## A15 V3Ge, Sn incorporated on the Ge sublattice, 1/8 substitution
PBEsol results
average DOS within approximately ±0.4 eV of the Fermi level: 1.251 states/eV per atom

## CaCo3V4O12 (space group Im-3)
PBEsol+SOC results
average DOS within approximately ±0.4 eV of the Fermi level: 0.872 states/eV per atom
maximum site-projected spin moment: 1.536 μ_B
maximum absolute site-resolved orbital moment m_orb: 0.207 μ_B

## Nb3Te4 (space group P63/m), Mn incorporated on the Nb sublattice, 1/18 substitution
r2SCAN results
average DOS within approximately ±0.4 eV of the Fermi level: 0.399 states/eV per atom
DOS spin polarization near EF: -9.08 %
net spin magnetisation per cell: 3.818 μ_B
maximum site-projected spin moment: 4.151 μ_B

## Sr2Rh4CuSb3 (space group P-4m2), neutral Sr vacancy, 30-atom cell
HISS results
average DOS within approximately ±0.4 eV of the Fermi level: 0.454 states/eV per atom

## tetragonal YC2 (space group I4/mmm), Hf incorporated on the Y sublattice, 1/8 substitution
LDA results
average DOS within approximately ±0.4 eV of the Fermi level: 0.269 states/eV per atom

## Hf6CoZn2 (space group P-62m), Nb substituting for Hf (13-fold site), 8.33% Nb
PBEsol results
average DOS within approximately ±0.4 eV of the Fermi level: 1.071 states/eV per atom

## Ta3CrSe8 (space group P-6m2), Sb incorporated on the Ta sublattice (site 2 of 2), 1/9 substitution
optB88-vdW results
remark: not the ground state
average DOS within approximately ±0.4 eV of the Fermi level: 0.609 states/eV per atom
DOS spin polarization near EF: 15.94 %
maximum site-projected spin moment: 2.496 μ_B

## VIr6Rh (space group P4/mmm)
vdW-DF2 results
average DOS within approximately ±0.4 eV of the Fermi level: 0.947 states/eV per atom

## rock-salt HfC
HSE06 results
average DOS within approximately ±0.4 eV of the Fermi level: 0.099 states/eV per atom

## FeCo2Ga (space group Fm-3m), Al substituting for Fe, 1 in 8
r2SCAN results
average DOS within approximately ±0.4 eV of the Fermi level: 0.500 states/eV per atom
DOS spin polarization near EF: -21.45 %
net spin magnetisation per cell: 36.94 μ_B
maximum site-projected spin moment: 2.974 μ_B

## Ni2In3 (space group P-3m1), Ru incorporated on the In sublattice (11-fold site), 1/18 substitution
r2SCAN+rVV10 results
average DOS within approximately ±0.4 eV of the Fermi level: 0.463 states/eV per atom

## La3Pd4Zn4 (space group C2/m), Li incorporated on the Pd sublattice (next to 3 La and 6 Zn), 1/12 substitution
HSE06 results
average DOS within approximately ±0.4 eV of the Fermi level: 0.468 states/eV per atom

## NbC (space group P63/mmc)
PBEsol results
average DOS within approximately ±0.4 eV of the Fermi level: 0.382 states/eV per atom

## C54 TiSi2, Sn incorporated on the Ti sublattice, 1/12 substitution
r2SCAN+SOC results
average DOS within approximately ±0.4 eV of the Fermi level: 0.355 states/eV per atom

## RuCo2PtAl4 (space group C2/m), Ni substituting for Co, 1 in 8
vdW-DF results
average DOS within approximately ±0.4 eV of the Fermi level: 0.356 states/eV per atom

## HfPt6Cu (space group P4/mmm), neutral Pt-on-Cu antisite defect, 32-atom simulation cell
r2SCAN+SOC results
average DOS within approximately ±0.4 eV of the Fermi level: 0.774 states/eV per atom

## NbCu2Zn3 (space group P4/mmm), Cd substituting for Zn (14-fold site), 1 in 12
r2SCAN results
average DOS within approximately ±0.4 eV of the Fermi level: 0.340 states/eV per atom

## Nb2Si3C5 (space group P3m1), Ge incorporated on the C sublattice (site 3 of 5), 1/20 substitution
BEEF-vdW results
average DOS within approximately ±0.4 eV of the Fermi level: 0.349 states/eV per atom

## Ca2Au3Bi (space group P6/mmm)
LDA results
remark: doubtful
average DOS within approximately ±0.4 eV of the Fermi level: 0.372 states/eV per atom

## Fe4Ir7Ni (space group P-3m1), Ru incorporated on the Fe sublattice (site 1 of 2), 25% Ru substitution
r2SCAN results
average DOS within approximately ±0.4 eV of the Fermi level: 0.950 states/eV per atom
DOS spin polarization near EF: -14.73 %
net spin magnetisation per cell: 10.79 μ_B
maximum site-projected spin moment: 3.100 μ_B

## Sc2CuGa2 (space group P4/mbm)
HSE06 results
average DOS within approximately ±0.4 eV of the Fermi level: 0.494 states/eV per atom

## BaMg6Sn2 (space group P4/mmm), neutral Sn-on-Mg antisite defect (14-fold site), 36-atom simulation cell
HSE06 results
average DOS within approximately ±0.4 eV of the Fermi level: 0.286 states/eV per atom

## La2Ni3RhGe4 (space group C222)
HSE06 results
average DOS within approximately ±0.4 eV of the Fermi level: 0.462 states/eV per atom

## ScCuGe (space group P31m), Si substituting for Ge (next to 3 Cu and 6 Sc), 1 in 9
r2SCAN results
average DOS within approximately ±0.4 eV of the Fermi level: 0.191 states/eV per atom

## Ni3N (space group P6322), Al substituting for Ni, 1 in 18
BEEF-vdW results
average DOS within approximately ±0.4 eV of the Fermi level: 0.596 states/eV per atom

## Cd2SnSiAs4 (space group I-42m)
BEEF-vdW results
average DOS within approximately ±0.4 eV of the Fermi level: 0.156 states/eV per atom

## SrPdP (space group P63/mmc), S incorporated on the P sublattice, 1/8 substitution
HSE06 results
remark: doubtful
average DOS within approximately ±0.4 eV of the Fermi level: 0.241 states/eV per atom

## VMnRuZn (space group F-43m), Mo substituting for Ru, 1 in 8
r2SCAN results
remark: doubtful
average DOS within approximately ±0.4 eV of the Fermi level: 0.599 states/eV per atom
DOS spin polarization near EF: -39.68 %
net spin magnetisation per cell: 18.32 μ_B
maximum site-projected spin moment: 3.481 μ_B

## RuIr5 (space group Cmmm), neutral Ir vacancy (site 1 of 3), 36-atom simulation cell
MS-PBEl results
average DOS within approximately ±0.4 eV of the Fermi level: 0.933 states/eV per atom

## CaLa2SnN (space group P4/mmm), neutral La vacancy, 30-atom simulation cell
r2SCAN-L results
average DOS within approximately ±0.4 eV of the Fermi level: 0.363 states/eV per atom

## CaY2Pd (space group P4/mmm)
HSE06 results
average DOS within approximately ±0.4 eV of the Fermi level: 0.743 states/eV per atom

## Ba2Pt5Au5 (space group Pmmm)
PBEsol results
average DOS within approximately ±0.4 eV of the Fermi level: 0.473 states/eV per atom